{"formula": "TiSn3NbS10", "sg": "P3m1", "case": "neutral antisite titanium on the tin sublattice (site 2 of 3), supercell of 45 atoms", "xc": "rVV10", "density of states within about 0.4 eV of the Fermi level [states/eV per atom]": 0.282}
{"formula": "NbWMo2Te8", "sg": "Pm", "case": "Sb substituting for Te (site 7 of 8), 1 in 32", "xc": "r2SCAN+D3(BJ)-ATM", "density of states within about 0.4 eV of the Fermi level [states/eV per atom]": 0.335}
{"formula": "Mg5PtZn4", "sg": "P4/mmm", "xc": "rev-vdW-DF2", "remark": "doubtful", "density of states within about 0.4 eV of the Fermi level [states/eV per atom]": 0.263}
{"formula": "Mg2Al3B10", "sg": "P6/mmm", "case": "phosphorus replacing boron (site 2 of 3), 10% P doping", "xc": "hybrid DFT (HSE06)", "density of states within about 0.4 eV of the Fermi level [states/eV per atom]": 0.102}
{"formula": "TaNbInC", "sg": "P-6m2", "case": "neutral carbon vacancy, supercell of 32 atoms", "xc": "DFT-PBEsol", "density of states within about 0.4 eV of the Fermi level [states/eV per atom]": 0.455}
{"formula": "Sc4Se3S", "sg": "Cmmm", "case": "neutral selenium vacancy (site 2 of 2), supercell of 32 atoms", "xc": "hybrid DFT (HSE06)", "density of states within about 0.4 eV of the Fermi level [states/eV per atom]": 0.445}
{"formula": "TiMnGa4", "sg": "P4/mmm", "xc": "HISS", "density of states within about 0.4 eV of the Fermi level [states/eV per atom]": 0.202}
{"formula": "W3Ge", "sg": "Pm-3n", "case": "neutral tungsten vacancy, supercell of 32 atoms", "xc": "DFT (r2SCAN)", "density of states within about 0.4 eV of the Fermi level [states/eV per atom]": 0.438}
{"formula": "PtPd9Au2", "sg": "P4/mmm", "case": "indium replacing palladium (site 2 of 4), sublattice concentration 1/18", "xc": "DFT (r2SCAN)", "density of states within about 0.4 eV of the Fermi level [states/eV per atom]": 1.224}
{"formula": "FeGe2", "sg": "I4/mcm", "case": "aluminum replacing iron, sublattice concentration 1/8", "xc": "DFT (r2SCAN)", "density of states within about 0.4 eV of the Fermi level [states/eV per atom]": 0.359, "spin polarisation near the Fermi level [%]": 3.98, "net spin moment of the cell [μB]": 11.28, "largest spin moment on one atom [μB]": 2.283}
{"formula": "La3Sc2Ge3", "sg": "P63/mcm", "xc": "DFT-PBEsol", "density of states within about 0.4 eV of the Fermi level [states/eV per atom]": 1.063}
{"formula": "Au4Al", "sg": "I4/m", "case": "neutral Al-on-Au antisite, 25-atom cell", "xc": "hybrid DFT (HSE06)", "density of states within about 0.4 eV of the Fermi level [states/eV per atom]": 0.226}
{"formula": "Zr4Ru", "sg": "I4/m", "case": "neutral ruthenium vacancy, supercell of 25 atoms", "xc": "r2SCAN+rVV10", "density of states within about 0.4 eV of the Fermi level [states/eV per atom]": 1.035}
{"formula": "Ti2Zn5Sn", "sg": "Pbam", "case": "silver replacing zinc (site 3 of 3), sublattice concentration 1/20", "xc": "DFT-PBEsol", "density of states within about 0.4 eV of the Fermi level [states/eV per atom]": 0.459}
{"formula": "TaSn3S7Se", "sg": "P3m1", "case": "Sb substituting for Ta, 1 in 4", "xc": "DFT (r2SCAN)", "density of states within about 0.4 eV of the Fermi level [states/eV per atom]": 0.142}
{"formula": "Y6PtZn5", "sg": "Cmmm", "xc": "HSE12s", "density of states within about 0.4 eV of the Fermi level [states/eV per atom]": 0.555}